First-principles data

## scheelite-type KTcO4 (space group I41/a), Mo on the Tc site (Mo_Tc)
r²SCAN with HSE06 band edges results
remark: further charges may be stable
zero-phonon transition energy for electron capture by the q = 0 defect: 2.01 eV
d_FC (electron capture, initial charge state 0): 0.84 eV
mean phonon energy E_ph for capture of an electron by the 0 charge state: 68 meV
Huang–Rhys factor S (lower bound, electron capture, q = 0): 12.4
classical activation energy for non-radiative electron capture by a centre of charge 0: 0.40 eV
E_em (radiative e⁻ capture, initial charge 0): 1.17 eV